Computed values

compound & symmetry & case & theory & result & measured \\
\hline
PbBi6O12 & P-1 & (-111) surface & DFT (r2SCAN) & IP 5.01 eV & - \\
Co3RhO6 & No. 146 & - & DFT (r2SCAN) & enthalpy of formation -1.20 eV atom⁻¹ & - \\
Mg2RhIrO6 & R3 & - & DFT (r2SCAN) & enthalpy of formation -1.69 eV atom⁻¹ & - \\
Dy6WO12 & No. 14 & - & DFT (r2SCAN) & G 68 GPa; Young's modulus 178 GPa & - \\
Li2VO2 & No. 164 & - & r2SCAN+U & average volume per atom 8.7 A^3/atom & - \\
Si2Te3 & No. 15 & - & hybrid DFT (HSE06) & enthalpy of formation -0.14 eV atom⁻¹ & Si2Te3 (P-31c): formation enthalpy -18.3 kcal/mol (mass spectrometry of vapour) \\
HfNbCN & No. 123 & - & DFT (r2SCAN) & average volume per atom 11.5 A^3/atom & - \\
TiNb2C3 & No. 71 & - & DFT (r2SCAN) & bulk modulus B 297 GPa & - \\
LaOS & Cmce & - & DD-r2SCANH with spin-orbit coupling & energy by which the lowest direct gap exceeds the band gap with the DD-r2SCANH functional 0.58 eV & - \\
PbTiO3 & No. 63 & (110)-oriented surface & DFT (r2SCAN) & E_surf 0.81 J m⁻² & - \\
Mn2PdO6 & No. 60 & - & HSE06, on the structure from r2SCAN+U & HSE06 electronic dielectric constant 9.31 & - \\
TiCu4Si & No. 63 & - & DFT (r2SCAN) & bulk modulus B 160 GPa & - \\
Sc3As2S & No. 194 & spin-orbit: if heavy & DFT (r2SCAN) & r2SCAN resistivity of a square wire of width 8 nm at 300 K, including any spin-orbit correction 35.3 μΩ cm & - \\
CsNdCuTe3 & No. 63 & (131)-oriented surface & r2SCAN+rVV10 & E_surf 0.38 J m⁻² & - \\
GaAlO3 & No. 33 & - & r2SCAN, of the electrons alone, at long wavelengths & double refraction 0.013; refractive index 1.850 & - \\
Na6SrBi2Mg2HgO12 & No. 3 & - & DFT (r2SCAN) & calculated E_gap 1.37 eV & - \\